Simulation summary

| crystal | space group | theory | result |
|---|---|---|---|
| Ta5Sn2Ge | I4/mcm | r2SCAN, with independent particles | imaginary refractive index k of the film at 193 nm 2.15; index of refraction of the film at 193 nm 2.29; thickness for OD 3 at 193 nm 48 nm |
| BiInS2 | Cmcm | r2SCAN+rVV10, with independent particles | imaginary refractive index k of the film at 193 nm 1.85; index of refraction of the film at 193 nm 1.62 |
| Ta3WNi4B4 | Pm | r2SCAN, with independent particles | imaginary refractive index k of the film at 193 nm 2.17; index of refraction of the film at 193 nm 2.11; thickness for OD 3 at 193 nm 48 nm |
| Rb2CdZn2Se4 | Ibam | r2SCAN with the gap of HSE06, with independent particles | imaginary refractive index k of the film at 193 nm 1.63; index of refraction of the film at 193 nm 2.18 |
| AlHf4Se8 | F-43m | r2SCAN, with independent particles | imaginary refractive index k of the film at 193 nm 2.14; index of refraction of the film at 193 nm 2.53; thickness for OD 3 at 193 nm 48 nm |
| W2IrAl2 | I4/mmm | r2SCAN, with independent particles | imaginary refractive index k of the film at 193 nm 2.65; index of refraction of the film at 193 nm 2.31; thickness for OD 3 at 193 nm 39 nm |
| SrHoNiH5 | P21/m | r2SCAN with the gap of HSE06, with independent particles | imaginary refractive index k of the film at 193 nm 1.23; index of refraction of the film at 193 nm 2.21 |
| DyLuNi3P3O | P4/nmm | r2SCAN, with independent particles | imaginary refractive index k of the film at 193 nm 1.35; index of refraction of the film at 193 nm 2.26 |
| ZnAs2Cl2 | P2/m | r2SCAN with the gap of HSE06, with independent particles | imaginary refractive index k of the film at 193 nm 1.24; index of refraction of the film at 193 nm 1.96 |
| Ca2Al3 | Fdd2 | r2SCAN, with independent particles | imaginary refractive index k of the film at 193 nm 1.84; index of refraction of the film at 193 nm 0.81 |
| Ag3GeS4 | I-42m | r2SCAN+rVV10, with independent particles | imaginary refractive index k of the film at 193 nm 1.36; index of refraction of the film at 193 nm 2.30 |
| SrMg2N2 | Pnma | r2SCAN with the gap of HSE06, with independent particles | imaginary refractive index k of the film at 193 nm 1.52; index of refraction of the film at 193 nm 2.12 |
| AuI | P42/ncm | r2SCAN with the gap of HSE06, with independent particles | imaginary refractive index k of the film at 193 nm 1.55; index of refraction of the film at 193 nm 1.63 |
| BiCdO2Br | Pnma | r2SCAN with the gap of HSE06, with independent particles | imaginary refractive index k of the film at 193 nm 1.47; index of refraction of the film at 193 nm 2.47 |
| HfIr2B2 | Cc | r2SCAN with the gap of HSE06, with independent particles | imaginary refractive index k of the film at 193 nm 2.29; index of refraction of the film at 193 nm 2.20; thickness for OD 3 at 193 nm 45 nm |
| SrLaOs2Ir2Si4 | C222 | r2SCAN, with independent particles | imaginary refractive index k of the film at 193 nm 2.01; index of refraction of the film at 193 nm 2.12; thickness for OD 3 at 193 nm 52 nm |